At the RPBE//rev-vdW-DF2 level, the reaction Ru(EtCp)(dmpd)* → Ru(cyclo[C(CHCH3)CHCHCHCH])(dmpd)* + H* on Ru(0001) precovered with 5.0 H per nm² (1.59 nm² cell, dmpd: 2,4-dimethylpentadienyl) (remark: the search may have missed a lower arrangement of the layer; any barrier to entering the layer is left out) shows an E_TS relative to the gas-phase reactant of 1.29 eV.
At the rev-vdW-DF2 level, *CH3CH2OH → *CH3CH2O + *H on Mo(110) predosed with fluorine to 10.7 atoms nm⁻² (1.12 nm² cell) (remark: this method missed its lab check on clean surfaces' barriers; the layer has a lower arrangement that the search missed; the barrier may be too high, as the path starts above the reactants' lowest state; any barrier to entering the layer is left out) shows an E_TS relative to the gas-phase reactant of -0.45 eV.